First-principles data

r²SCAN+rVV10 run on wurtzite ZnO doped with 50% Mg on the cation sites, (0001) film at +2% biaxial strain, one quasi-random Zn24Mg24O48 cell finished: average Born dynamical charge of Zn transverse to the c axis = 2.00 e, mean c-axis Born effective charge of Zn = 2.03 e, average Born dynamical charge of Mg transverse to the c axis = 1.87 e, mean c-axis Born effective charge of Mg = 1.99 e, average Born dynamical charge of O transverse to the c axis = -1.94 e, mean c-axis Born effective charge of O = -2.01 e
r2SCAN run on a-In–Ga–Zn–O with cation ratio In:Ga:Zn = 1:1:2, Zn atom (neighbours O at 1.90, 2.03 and 2.03 Å; H at 1.68 Å; nearest metal In at 2.84 Å; 1.68 Å from the defect) at interstitial H (charge -1; as H on metal; nearest metals Zn at 1.7 Å, In at 2.0 Å, Zn at 2.5 Å, Ga at 3.1 Å and Zn at 3.1 Å) (remark: not checked against measurements; a learned potential made the glass; usually not the lowest form at this charge; without the cell's charged background, about 0.2 eV higher per unit of positive charge; with the core hole its sign may differ) finished: Zn 1s BE shift (initial state only) vs. mean Zn BE of the defect-free film = 0.18 eV, initial-state Zn 1s core-level binding energy shift relative to the same atom in the defect-free structure = -0.10 eV
PBEsol ΔSCF on r²SCAN+rVV10 geometries run on a-Al2O3 (7.2 F/nm²), surface F atom (bonded to 2 Al; 2.4 Å below the adsorbate-free surface's top heavy atom) beside reacted BCl3 (split into BCl2 (on O) and Cl (on Al)), coverage 0.90 per nm² (remark: its lab check passed, but had no case like this; one small patch, and a learned potential made the glass; the surface is metastable, as it has a lower form; other products may be lower) finished: binding energy E_b of the fluorine 1s level with respect to the vacuum level of the surface without adsorbates (calibrated to one measured line) = 692.85 eV
HSE06 on r²SCAN geometries run on amorphous InGaZnO4 (cooled at 3 K/ps), O atom (bonded to 1 In, 1 Ga and 1 Zn; 3.89 Å from the defect) at interstitial H (charge +1; as a hydroxyl; nearest metals Zn at 2.4 Å, Zn at 2.5 Å, In at 2.7 Å, Ga at 2.7 Å and Zn at 2.8 Å) (remark: such values missed their lab check; a learned potential made the glass; includes a lasting rearrangement of the glass) finished: ¹⁷O NMR quadrupolar coupling parameter C_Q = 5.35 MHz
r²SCAN+rVV10 run on vacant O site near the boundary between non-crystalline SiO2 and non-crystalline InGaZnO4 (model 2), 5.4 Å into the amorphous SiO2 from interface 1, total charge 0, reaction: Si-Si + a free H atom → Si• + H-Si, or a bridge of H (remark: one path at one site in one model; not checked against measurements) finished: energy of the final state relative to the neutral site alone and a free H atom = -1.12 eV
transition-state theory on ωB97M-V//PBE0-D3(BJ) run on gas-phase reaction RuHF4 → RuF3 + HF (remark: not checked against measurements; a lower saddle may have been missed) finished: log10 of the first-order rate coefficient at the high-pressure limit, in s⁻¹, at 200 °C = 7.0, log10 of the first-order rate coefficient at the high-pressure limit, in s⁻¹, at 300 °C = 8.2, log10 of the first-order rate coefficient at the high-pressure limit, in s⁻¹, at 400 °C = 9.1
r²SCAN+rVV10 run on a free-standing (010) film of 8 cation layers cut from polar orthorhombic (Pca21) ZrO2, polar axis c, with 2 × (O replaced by 2 F) on each face per 27 Å² cell (remark: not checked against measurements) finished: surface stress along the 5.08 Å cell edge (tensile positive) = 0.95 N/m, surface stress perpendicular to the 5.08 Å cell edge (tensile positive) = 1.90 N/m, absolute in-plane shear surface stress parallel to the 5.08 Å cell edge = 0.00 N/m
r²SCAN + T-matrix and Boltzmann transport run on silicon (Si), O_Si, charge -1, 1 unpaired electron, O relaxed off the site, like an interstitial beside a vacancy, no free-carrier scattering, 1e20 defects/cm³, 300 K, relaxation-time approximation (remark: this method missed its lab check on dopants that give free carriers; leaves out scattering by the defect's spin or reorientation) finished: frequency at which the cumulative κ_L reaches 50% of its total = 1.3 THz, mean free path below which phonons carry 50% of the heat = 1900 nm
HSE06 (relaxed in HSE06) run on interstitial O2 molecule in amorphous In-Ga-Zn oxide (In:Ga:Zn = 2:1:1), at a site beside a void where it rests at charge 0 as a triplet O2 molecule, with O bonded to In at 2.43 Å, and O bonded to no metal (remark: a learned potential made the glass; not checked against measurements, and a related check on crystals missed; one site in one model) finished: transition level ε(0/2-) measured down from the CBM = 0.59 eV, transition level ε(0/-) measured down from the CBM = 0.87 eV, transition level ε(-/2-) measured down from the CBM = 0.32 eV
ωB97M-V/SMD//B3LYP-D4 run on the aqueous cleavage of the Si-N bond of Si(NHSiH3)2F-NHSiH3 (a cluster model of silicon nitride) by HO2⁻ (keeping its O-O bond), 3 further explicit waters, etchant at 1 mol/L, associative path (remark: this method missed its lab check; in ωB97M-V/SMD it lies below a neighboring minimum, so is no barrier from that side) finished: free energy of the hydrogen-transfer transition state TS2 with respect to the isolated reactants at 25 °C = 18.6 kJ/mol
ωB97M-V//ωB97X-D3(BJ) run on gas-phase dissociation SiBr(OMe)2 → SiBr(OMe) + OCH3 (remark: not checked against measurements) finished: bond dissociation energy D_0 = 2.68 eV
ωB97M-V//ωB97X-D3(BJ) run on gaseous WCl4(OH2), name: aquatetrachlorotungsten (remark: not checked against measurements) finished: AIE = 7.83 eV